Computed values

antipolar orthorhombic (Pbca) ZrO2 with Lu on 12.5% of the cation sites and Ta on 12.5% of the cation sites, stress-free, one quasi-random Zr24Lu4Ta4O64 cell
functional: HSE06 on r2SCAN+rVV10 geometries
remark: not checked against measurements
total energy relative to the ferroelectric orthorhombic phase (Pca21): -7.1 meV per formula unit

dual cation-doped m-ZrO$_{2}$ (P21/c) with La on 12.5% and Ce on 6.25% of cation sites and charge-compensating vacancies on 3.12% of O sites, cell and ions relaxed to zero stress, single Zr$_{26}$La$_{4}$Ce$_{2}$O$_{62}$ SQS cell
functional: r2SCAN
remark: not checked against measurements; the polar phase is strongly distorted
total energy relative to the ferroelectric orthorhombic phase (Pca21): 28.6 meV per formula unit

antipolar orthorhombic (Pbca) ZrO2 with Si on 6.25% of the cation sites, with the dopants filling adjacent cation planes in turn, normal to the polar phase's c axis, stress-free, Zr30Si2O64 cell
functional: PBEsol
remark: not checked against measurements
total energy relative to the ferroelectric orthorhombic phase (Pca21): -1.5 meV per formula unit

HfO$_{2}$:Ga,Ta (12.5 and 12.5 cat%, respectively) in the monoclinic P21/c phase, cell and ions relaxed to zero stress, single Hf$_{24}$Ga$_{4}$Ta$_{4}$O$_{64}$ SQS cell
functional: PBEsol
remark: not checked against measurements
total energy relative to the ferroelectric orthorhombic phase (Pca21): -60.9 meV per formula unit

Ca-doped antipolar orthorhombic Pbca HfO$_{2}$ with 6.25% Ca on the cation sites and 3.12% charge-compensating O vacancies on the O sites, cell and ions relaxed to zero stress, single Hf$_{30}$Ca$_{2}$O$_{62}$ SQS cell
functional: r2SCAN+rVV10
remark: not checked against measurements
total energy relative to the ferroelectric orthorhombic phase (Pca21): -20.6 meV per formula unit

monoclinic (P21/c) Hf0.5Zr0.5O2 with Er on 6.25% of the cation sites and compensating vacancies on 1.56% of the O sites, stress-free, one quasi-random Hf15Zr15Er2O63 cell
functional: PBEsol
remark: not checked against measurements
total energy relative to the ferroelectric orthorhombic phase (Pca21): -47.1 meV per formula unit

monoclinic (P21/c) Hf0.5Zr0.5O2 with uncompensated vacancies on 3.12% of the O sites, stress-free, one quasi-random Hf16Zr16O62 cell
functional: HSE06 on r2SCAN+rVV10 geometries
remark: not checked against measurements
total energy relative to the ferroelectric orthorhombic phase (Pca21): -53.4 meV per formula unit

dual cation-doped m-Hf$_{0.5}$Zr$_{0.5}$O$_{2}$ (P21/c) with Gd on 12.5% and Si on 6.25% of cation sites and charge-compensating vacancies on 3.12% of O sites, cell and ions relaxed to zero stress, single Hf$_{13}$Zr$_{13}$Gd$_{4}$Si$_{2}$O$_{62}$ SQS cell
functional: LDA
remark: not checked against measurements; a more distorted form of the stress-free polar phase is lower
total energy relative to the ferroelectric orthorhombic phase (Pca21): -2.2 meV per formula unit

tetragonal (P42/nmc) ZrO2 with Al on 6.25% of the cation sites, Gd on 6.25% of the cation sites and compensating vacancies on 3.12% of the O sites, stress-free, one quasi-random Zr28Al2Gd2O62 cell
functional: r2SCAN+rVV10
remark: this method missed its lab check; a more distorted form of the stress-free polar phase is lower
total energy relative to the ferroelectric orthorhombic phase (Pca21): -63.0 meV per formula unit

(Ca, W):Hf$_{0.5}$Zr$_{0.5}$O$_{2}$, antipolar orthorhombic Pbca, Ca/(all cations) = 6.25%, W/(all cations) = 6.25%, cell and ions relaxed to zero stress, single Hf$_{14}$Zr$_{14}$Ca$_{2}$W$_{2}$O$_{64}$ SQS cell
functional: HSE06 on r2SCAN+rVV10 geometries
remark: not checked against measurements
total energy relative to the ferroelectric orthorhombic phase (Pca21): -8.1 meV per formula unit

Zn-doped antipolar orthorhombic Pbca Hf$_{0.5}$Zr$_{0.5}$O$_{2}$ with 6.25% Zn on the cation sites and 3.12% charge-compensating O vacancies on the O sites, cell and ions relaxed to zero stress, single Hf$_{15}$Zr$_{15}$Zn$_{2}$O$_{62}$ SQS cell
functional: r2SCAN
remark: not checked against measurements
total energy relative to the ferroelectric orthorhombic phase (Pca21): -6.7 meV per formula unit

HfO$_{2}$:Al,Nb (6.25 and 6.25 cat%, respectively) in the monoclinic P21/c phase, cell and ions relaxed to zero stress, single Hf$_{28}$Al$_{2}$Nb$_{2}$O$_{64}$ SQS cell
functional: r2SCAN
remark: not checked against measurements
total energy relative to the ferroelectric orthorhombic phase (Pca21): -61.0 meV per formula unit

t-phase HfO$_{2}$ (P42/nmc) with 3.12% Be (cation-site basis) and 1.56% compensating O vacancies (O-site basis), cell and ions relaxed to zero stress, single Hf$_{31}$BeO$_{63}$ SQS cell
functional: HSE06 on r2SCAN+rVV10 geometries
remark: the same calculation in r2SCAN+rVV10 missed its lab check; the tetragonal cell is distorted, and is tetragonal only on average
total energy relative to the ferroelectric orthorhombic phase (Pca21): 31.4 meV per formula unit

tetragonal (P42/nmc) Hf0.5Zr0.5O2 with Si on 6.25% of the cation sites and uncompensated vacancies on 3.12% of the O sites, stress-free, one quasi-random Hf15Zr15Si2O62 cell
functional: PBEsol
remark: the same calculation in r2SCAN+rVV10 missed its lab check; the polar phase is strongly distorted; the tetragonal cell is distorted, and is tetragonal only on average
total energy relative to the ferroelectric orthorhombic phase (Pca21): -2.1 meV per formula unit

tellurium-doped Hf$_{0.5}$Zr$_{0.5}$O$_{2}$, antipolar orthorhombic phase (Pbca), dopant concentration 3.12% of cation sites, cell and ions relaxed to zero stress, single Zr$_{16}$Hf$_{15}$TeO$_{64}$ SQS cell
functional: PBEsol
remark: not checked against measurements
total energy relative to the ferroelectric orthorhombic phase (Pca21): -10.5 meV per formula unit

t-phase ZrO$_{2}$ (P42/nmc) with 12.5% Gd (cation-site basis) and 3.12% compensating O vacancies (O-site basis), cell and ions relaxed to zero stress, single Zr$_{28}$Gd$_{4}$O$_{62}$ SQS cell
functional: HSE06 on r2SCAN+rVV10 geometries
remark: the same calculation in r2SCAN+rVV10 missed its lab check; a more distorted form of the stress-free polar phase is lower
total energy relative to the ferroelectric orthorhombic phase (Pca21): -43.8 meV per formula unit

dual cation-doped m-Hf$_{0.5}$Zr$_{0.5}$O$_{2}$ (P21/c) with Al on 12.5% and Ti on 6.25% of cation sites and charge-compensating vacancies on 3.12% of O sites, cell and ions relaxed to zero stress, single Hf$_{13}$Zr$_{13}$Al$_{4}$Ti$_{2}$O$_{62}$ SQS cell
functional: PBEsol
remark: not checked against measurements; a more distorted form of the stress-free polar phase is lower
total energy relative to the ferroelectric orthorhombic phase (Pca21): -69.8 meV per formula unit

antipolar orthorhombic (Pbca) ZrO2 with Ce on 25% of the cation sites, stress-free, one quasi-random Zr24Ce8O64 cell
functional: HSE06 on r2SCAN+rVV10 geometries
remark: not checked against measurements; the polar phase is strongly distorted
total energy relative to the ferroelectric orthorhombic phase (Pca21): 9.7 meV per formula unit

tetragonal P42/nmc ZrO$_{2}$ co-doped with Sc on 3.12% of cation sites and F on 1.56% of anion sites, cell and ions relaxed to zero stress, single Zr$_{31}$ScO$_{63}$F SQS cell
functional: r2SCAN
remark: the same calculation in r2SCAN+rVV10 missed its lab check
total energy relative to the ferroelectric orthorhombic phase (Pca21): 35.7 meV per formula unit

dual cation-doped m-HfO$_{2}$ (P21/c) with Al on 6.25% and Sc on 6.25% of cation sites and charge-compensating vacancies on 3.12% of O sites, cell and ions relaxed to zero stress, single Hf$_{28}$Al$_{2}$Sc$_{2}$O$_{62}$ SQS cell
functional: r2SCAN
remark: not checked against measurements
total energy relative to the ferroelectric orthorhombic phase (Pca21): -56.5 meV per formula unit

Ce-doped tetragonal Hf$_{0.25}$Zr$_{0.75}$O$_{2}$ (P42/nmc) with 3.12% of the cation sites substituted, cell and ions relaxed to zero stress, single Zr$_{24}$Hf$_{7}$CeO$_{64}$ SQS cell
functional: LDA
remark: the same calculation in r2SCAN+rVV10 missed its lab check
total energy relative to the ferroelectric orthorhombic phase (Pca21): 15.2 meV per formula unit

antipolar orthorhombic (Pbca) Hf0.5Zr0.5O2 with Sb on 18.8% of the cation sites and compensating vacancies on 4.69% of the O sites, stress-free, one quasi-random Hf13Zr13Sb6O61 cell
functional: r2SCAN+rVV10
remark: not checked against measurements; the antipolar phase is strongly distorted
total energy relative to the ferroelectric orthorhombic phase (Pca21): 13.1 meV per formula unit

Cd-doped antipolar orthorhombic Pbca HfO$_{2}$ with 9.38% Cd on the cation sites and 4.69% charge-compensating O vacancies on the O sites, cell and ions relaxed to zero stress, single Hf$_{29}$Cd$_{3}$O$_{61}$ SQS cell
functional: r2SCAN
remark: not checked against measurements
total energy relative to the ferroelectric orthorhombic phase (Pca21): -9.6 meV per formula unit

non-polar orthorhombic (Pbcn) HfO2 with Y on 6.25% of the cation sites, Ce on 3.12% of the cation sites and compensating vacancies on 1.56% of the O sites, stress-free, one quasi-random Hf29Y2CeO63 cell
functional: r2SCAN
remark: not checked against measurements
total energy relative to the ferroelectric orthorhombic phase (Pca21): 53.3 meV per formula unit